r2SCAN meta-GGA gives Co1 Hf1 Rh4 Zn2 [P4/mmm, No. 123] a Co–Rh nearest-neighbor distance of 2.59 Å, a Rh–Zn nearest-neighbor distance of 2.59 Å and a Hf–Rh nearest-neighbor distance of 2.69 Å.
r²SCAN+rVV10 gives MnSbTe2I [C2/m] a maximum integrated spin magnetization within an atomic sphere of 4.50 μ_B.
r2SCAN meta-GGA gives Cs1 O4 Rb2 V1 [Pmn21, No. 31] a computed minimum vertical gap between the valence and conduction bands of 4.09 eV.
r²SCAN+rVV10 gives FrGdS2 [R-3m] a mean atoms-in-molecules (AIM) charge on Fr of 0.79 e, a mean atoms-in-molecules (AIM) charge on Gd of 1.95 e and a mean atoms-in-molecules (AIM) charge on S of -1.37 e.
r2SCAN meta-GGA gives Li1 Mo1 S2 [P-1, No. 2] a computed direct-gap volume deformation potential a_V of -1.13 eV and a bulk modulus −V(∂P/∂V) of 83.1 GPa.
r2SCAN meta-GGA gives Cs1 I3 O13 V2 [Ima2, No. 46] a density of 4.61 g/cm^3.
r2SCAN meta-GGA gives the 121Sb Mössbauer spectrum of Pd6 Sb1 Si1 Sr2 [C2/m, No. 12] a δ(Sb) relative to InSb of 2.25 mm/s, a Mössbauer quadrupole coupling of antimony of -4.28 mm/s, a main component V_zz of the EFG tensor at Sb of 9.75 ×10²¹ V/m² and an asymmetry parameter η of the Sb EFG tensor of 0.32.
r2SCAN meta-GGA predicts that Ni1 S6 Zr3 [P-31c, No. 163] has a ΔE_f of -1.57 eV/atom.